Simulation summary

[B2GP-PLYP-D3(BJ)//ωB97X-D3(BJ)] gas-phase dissociation InMe2(NCO) → InMe2 + NCO (remark: not checked against measurements): BDE at 0 K = 4.30 eV
[B2GP-PLYP-D3(BJ)//ωB97X-D3(BJ)] the gas-phase dissociation BH(OH)2 → B(OH)2 + H (remark: not checked against measurements): BDE at 0 K = 4.45 eV